Calculated properties

Crystal & Space group & System & Theory & Result \\
\hline
SrZnSbF & P4/nmm & - & r²SCAN & net magnetic moment 0.00 μB per atom \\
monoclinic CaCl$_6$Ge$_2$ & P2$_1$/c & - & r²SCAN+rVV10 & net magnetic moment 0.00 μB per atom \\
Mg2PtGe2 & C2/m & (112) surface & r²SCAN & work function 4.32 eV \\
rhombohedral Ta$_6$Zn$_7$ & R$\bar{3}$m & - & r²SCAN & formation energy -0.15 eV per atom \\